Calculated properties

At the HSE level, C on O's site near the interface of amorphous Al2O3 on amorphous InGaZnO4 (2.8 Å into the amorphous InGaZnO4 from interface 1) (remark: one site in one model; shallow levels aren't counted; includes a wider rearrangement of the stack) shows a stable charge across the gap of amorphous InGaZnO4 of 6 e.